DFT results

* LaNiRhGa (R3m, rhombohedral): r2SCAN meta-GGA absorption of a small sphere in water (400 to 700 nm) 16 μm²/μm³, absorption of a small sphere in water (700 to 1350 nm) 5.7 μm²/μm³
* K3Cm(AsO4)2 (P21/m, monoclinic): r2SCAN meta-GGA sizes of spin moments (with spin-orbit coupling, Cm) 6.23 μB
* Sr2Pd2ZnAl (Ibam): r2SCAN meta-GGA quadrupole coupling size (Pd) 30.8 MHz, highest NQR line (Pd) 9.23 MHz, field gradient Vzz (Zn) -1.05 ×10²¹ V/m², field gradient's asymmetry (Zn) 0.47, quadrupole coupling size (Zn) 3.10 MHz, highest NQR line (Zn) 0.894 MHz
* TlMnMoF6 (P-31c, trigonal): r²SCAN+U electrons per atom (filled shells, Mo 4d) 3.9, band centre from the valence band top (filled shells, Mo 4d) -2.63 eV, electrons per atom (filled shells, F 2p) 5.6, band centre from the valence band top (filled shells, F 2p) -4.61 eV
* LaCu13 (Fm-3c, cubic): r2SCAN meta-GGA states at the Fermi level per eV per atom of its element (La 5d) 0.76, states at the Fermi level per eV per atom of its element (La 4f) 0.10, states at the Fermi level per eV per atom of its element (Cu 3d) 0.087
* Hg4Te3S (P-4m2): r²SCAN+rVV10 interband ε2 (0.5 eV) 4.4, interband ε2 (0.75 eV) 4.3, interband ε2 (1 eV) 4.4, interband ε2 (1.25 eV) 5.0, interband ε2 (1.5 eV) 4.9, interband ε2 (2 eV) 10
* C6H15NO2 (P-1, triclinic): r²SCAN+rVV10 electrons per atom (filled shells, C 2p) 2.8, band centre from the valence band top (filled shells, C 2p) -4.24 eV, electrons per atom (filled shells, H 1s) 0.6, band centre from the valence band top (filled shells, H 1s) -4.64 eV, electrons per atom (filled shells, O 2p) 4.7, band centre from the valence band top (filled shells, O 2p) -2.42 eV
* TiNb14Al (P4/mmm, tetragonal): r2SCAN meta-GGA permittivity at 633 nm (ε1) -10, permittivity at 633 nm (ε2) 19
* Sr3Pd2Al9 (Immm): r2SCAN meta-GGA volume 21.1 Å³/atom
* Ba3Pd2Zn4 (C2/m, monoclinic): r2SCAN meta-GGA volume 26.5 Å³/atom
* Ni2MnSi (I-4m2, tetragonal): r2SCAN meta-GGA energy of formation -0.38 eV/atom
* K2TlAgBr4 (Cmcm): r²SCAN+rVV10 field gradient Vzz (K) 0.78 ×10²¹ V/m², field gradient's asymmetry (K) 0.09, quadrupole coupling size (K) 1.14 MHz, highest NQR line (K) 0.572 MHz, field gradient Vzz (Tl) -5.02 ×10²¹ V/m², field gradient's asymmetry (Tl) 0.12
* Y3RhO (Cmcm, orthorhombic): r2SCAN meta-GGA states at the Fermi level 0.64 per eV per atom
* Ta5Mn4P4 (I4/m, tetragonal): r2SCAN meta-GGA field gradient Vzz (Mn) 1.37 ×10²¹ V/m², field gradient's asymmetry (Mn) 0.44, quadrupole coupling size (Mn) 10.9 MHz, highest NQR line (Mn) 3.16 MHz, field gradient Vzz (P) 2.05 ×10²¹ V/m², field gradient's asymmetry (P) 0.43
* LuAgPb (P-62m, hexagonal): r2SCAN meta-GGA energy of formation -0.36 eV/atom
* Ba2AsP (Cm, monoclinic): r²SCAN+rVV10 mean Bader basin volume (Ba) 28.6 Å³, mean Bader basin volume (As) 35.4 Å³, mean Bader basin volume (P) 34.5 Å³
* Eu2Sc2Sn2O (I4/mmm, tetragonal): r2SCAN meta-GGA wavelength (dip in reflectance) 390 nm, reflectance (dip in reflectance) 33 %
* ZrTi2ZnC (P4/mmm, tetragonal): r2SCAN meta-GGA electrons per atom (filled shells, C 2p) 3.4, band centre from the Fermi level (filled shells, C 2p) -3.61 eV
* YAgCuTe3 (P21/m, monoclinic): r²SCAN+rVV10 mean Bader basin volume (Ag) 19.9 Å³, mean Bader basin volume (Y) 16.3 Å³, mean Bader basin volume (Cu) 14.2 Å³, mean Bader basin volume (Te) 35.6 Å³
* C18H18CoN4O6 (P-1, triclinic): HSE06 hybrid DFT theoretical least direct gap 3.17 eV
* Ba2NiRh (R3m, rhombohedral): r²SCAN+rVV10 (remark: elastically unstable) density 5.49 g/cm³
* AcRhAsN (P4/nmm, tetragonal): r2SCAN meta-GGA magnetisation 0.038 T, spin polarisation at Fermi level 37 %
* Y2AgIn2 (C2/m, monoclinic): r2SCAN meta-GGA electrons per atom (filled shells, In 5p) 2.6, band centre from the Fermi level (filled shells, In 5p) -1.98 eV
* Sc3Fe2RhGe3 (Amm2, orthorhombic): r2SCAN meta-GGA electrons per atom (filled shells, Ge 4s) 1.4, band centre from the Fermi level (filled shells, Ge 4s) -9.15 eV, electrons per atom (filled shells, Ge 4p) 3.3, band centre from the Fermi level (filled shells, Ge 4p) -2.99 eV